Simulation summary

r2SCAN meta-GGA run on W2N (fcc metal with ordered N in half of its octahedral holes)(001) / hcp Ru(0001) junction, listed from the bottom up, matched at 5:15 surface cells, strained by up to 1.8%, each crystal's close-packed rows turned from the last one's by 4° (remark: an idealized interface) finished: net Bader charge per area of the lower W2N = 1.9 e/nm², net Bader charge per area of the upper Ru = -1.9 e/nm²